DFT results

When e + CF$_3$CH=CHF → CHFCHCF$_2$ + F+ + 2e (dissociative ionization, gas phase) (parent molecule: (E)-1,3,3,3-tetrafluoropropene) is calculated with CCSD(T)//ωB97X-D3(BJ), the thermodynamic threshold energy at 0 K is 22.36 eV.